Within SevenNet-l3i5 (machine-learned potential), Cu2HfS3 (010) (P2_1/m, monoclinic) (9.1 Å thick layer) is found to have a surface energy γ of 0.5 J/m2. Al3Cu2RhZr3 (P-62m, hexagonal) was studied in DFT-r2SCAN, where its mean density of states in a window of roughly ±0.4 eV centred on EF equals 0.694 states/eV per atom. Within DFT-HSE06, a substitutional Pb impurity at the As site (Pb_{As}) (next to 6 Hf) in ordered Hf1.5Zr0.5BiAs (P3m1, trigonal) (1-in-8 replacement) is found to have a mean density of states in a window of roughly ±0.4 eV centred on EF of 0.285 states/eV per atom. BiCdSb (11-20) (P3m1, trigonal) (10.6 Å thick layer) was studied in DFT (LDA) (remark: doubtful: it includes the strain energy of another functional's geometry), where its surface energy γ equals 0.6 J/m2. Within rVV10, S substituting for Br in PtCl2Br2 (P-1) (1 in 14) is found to have a lattice parameter a of 3.759 Å, a lattice parameter b of 5.632 Å, a length of lattice vector c of 5.803 Å, an average distance from the dopant site to its 2 nearest neighbors of 2.348 Å and a ΔV_atom/V_atom of -0.696 %. Within DFT (LDA), a substitutional Cd impurity at the Ti site (Cd_{Ti}) in AgTi2 (I4/mmm, tetragonal) (1-in-18 replacement) is found to have a mean density of states in a window of roughly ±0.4 eV centred on EF of 0.827 states/eV per atom. A substitutional P impurity at the Se site (P_{Se}) (3-fold site) in CuLaSe2 (P2_1/c, monoclinic) (1-in-16 replacement) was studied in PET-OMat-S (machine-learned potential), where its substitution energy E_sub equals 1.2 eV. Sb4Se8Si (F-43m, cubic) was studied in MACE-MPA-0 (machine-learned potential), where its heat of formation equals -0.3 eV/atom. Within DFT-r2SCAN, a neutral B vacancy in MgRh2PtB (P4/mmm) (30-atom cell) is found to have a mean density of states in a window of roughly ±0.4 eV centred on EF of 0.761 states/eV per atom. Within DFT-HSE06, AsFe2Ni (110) (I-4, tetragonal) (12.9 Å thick layer) (remark: doubtful) is found to have a work function of 4.3 eV. Within DD-RSH-CAM, a substitutional B impurity at the C site (B_{C}) in Ag3C6K2N6Na (P-31m, trigonal) (1-in-12 replacement) (remark: doubtful) is found to have a theoretical largest eigenvalue gap in the neighborhood of the Fermi level of 3.155 eV. Within DFT-PBEsol, neutral In on the Sr site (In_{Sr}) (17-fold site) in Ag2In9Sr3 (C2/m, monoclinic) (28 atoms per supercell, pure elements as reference) is found to have a formation energy of 2.1 eV.